First-principles data

Formula; Case; Theory; Remark; Solute segregation energy to the energetically preferred site from a substitutional site in bulk NiAl (negative if bound) [eV]
Zn substituting for Al at the Σ5 (310)[001] symmetric tilt grain boundary in CsCl-type NiAl; one solute atom per 0.78 nm²; RPBE; not checked against measurements; -0.29